Simulation summary

TASK run on interstitial oxygen near the interface between amorphous Al2O3 and the underlying amorphous SiO2, z = 2.0 Å into a-Al2O3 (z = 0 at interface 1), nearest bonded atoms 3 Al at q = +2 and 4 Al at q = -2 (remark: one site in one model; one charge is only metastable; the glass itself may hold the carrier; includes a wider rearrangement of the stack; not converged with the cell's size; an unsure charge correction; the same calculation in HSE06 missed its lab check) finished: ε(-1/-2) − E_VBM, a-Al2O3 = -0.48 eV